Simulation summary

| formula | space group | case | method | remark | result |
|---|---|---|---|---|---|
| W$_2$V$_2$S$_7$Se | P1, No. 1 | Ta substituting for vanadium ($\mathrm{Ta_{V}}$) (site 1 of 2), substituted fraction x = 1/4 | PBEsol+DMFT | - | largest lasting moment of a d shell in the paramagnet 0.689 μB; largest instantaneous moment of a d shell 1.879 μB |
| MgPd$_6$Ga$_8$ | R-3, No. 148 | (10-11) face, film thickness 11.8 Å | rev-vdW-DF2 | doubtful: it includes the strain energy of another functional's geometry | surface energy 1.3 J/m2 |
| Al2B2N3As | Cm | (010) surface, 6.6 Å film | optB88-vdW | - | ionization potential 4.6 eV |
| BaMnRhP2 | I-4m2 | neutral Ba vacancy, 25-atom cell | DFT-PBEsol | doubtful | spin polarisation near the Fermi level -20.09 %; net spin moment of the cell 1.77 μB; largest spin moment on one atom 0.464 μB |
| InAlSbAs | P3m1, No. 156 | (11-20) face, film thickness 8.6 Å | HISS | - | ionization potential 5.7 eV |
| Cs$_5$AuO$_2$Se | P4/mmm, No. 123 | neutral Au-on-Se antisite defect ($\mathrm{Au_{Se}}$), 36-atom supercell | r2SCAN+D4 | - | net spin moment of the cell 1 μB; largest spin moment on one atom 0.062 μB |
| CaNiGe | P4/nmm | - | hybrid DFT (HSE06) | doubtful: it includes the strain energy of another functional's geometry | formation energy -0.5 eV/atom |
| Ca2Ag | I4/mmm | - | DFT-PBEsol | - | bulk modulus 29 GPa |
| In2Al4N3P3 | Cm | - | optB86b-vdW | doubtful: it includes the strain energy of another functional's geometry | formation energy -0.4 eV/atom |
| CrMnAl | I4mm | Nb substituting for Cr, 1 in 9 | r2SCAN+rVV10 | - | substitution energy 0.4 eV |
| SrBi$_2$O$_4$ | R-3m, No. 166 | atomically thin sheet, thickness of 2 layers | rev-vdW-DF2 | - | ionization potential 4.7 eV |
| Sr$_5$InGa$_5$ | P-6m2, No. 187 | neutral Sr self-interstitial ($\mathrm{Sr_{i}}$), 33-atom supercell | r2SCAN+SOC | - | density of states within about 0.4 eV of the Fermi level 0.446 states/eV per atom |